1. Bi2Te3-type In2Te3 (R-3m), keeping the Sb2Te3 lattice: LDA electronic DOS g(E_F) 0.323 states/eV per atom